## clean Co(0001), surface Co atom (bonded to 9 Co, and to 2 C of the adsorbate; 0.1 Å above the adsorbate-free surface's top heavy atom; one of 3 alike) beside intact adsorbed thiophene, adsorption density 1.19 nm⁻²
PBEsol ΔSCF on r2SCAN+rVV10 geometries results
remark: its lab check passed, but had no case like this; its calibration, in a metal, may not carry over; at best metastable, as a reacted form is lower; about the mean of a spin-split line
E_B(Co 2p3/2) (E_F = 0, calibrated to one experimental line): 778.28 eV

## bare Ir(111), Co atom (in C2CoNO3; bonded to 2 C and N, and to 2 Ir of the surface) of reacted Co(CO)3(NO) (split into C2CoNO3 (on Ir) and CO (on Ir)), coverage 0.98 per nm²
r2SCAN ΔSCF on r2SCAN+rVV10 geometries results
remark: its lab check passed, but had no case like this; its calibration, in a metal, may not carry over; other products may be lower; less sure for a transition metal in a compound
E_B(Co 2p3/2) (E_F = 0, calibrated to one experimental line): 778.92 eV